Calculated properties

* Nb2Fe3 (I4/mmm): PET-OMat-S (machine-learned potential) polycrystalline shear modulus in the Voigt-Reuss-Hill approximation 52.16 GPa, Young's modulus (Voigt–Reuss–Hill average) 141.9 GPa, c11 226.3 GPa, c12 153.4 GPa, c13 134.2 GPa, c33 230.9 GPa
* rhombohedral InGaSSe (No. 160), +0.8% biaxial strain in the (0001) plane: HSE06+D3 average volume per atom 26.1 Å3/atom